Compound & Case & Theory & E_vac − E_CBM [eV] \\
\hline
double perovskite NiMnIn2O6 & (010) face, 8.0 Å slab & HSEsol & 4.79 \\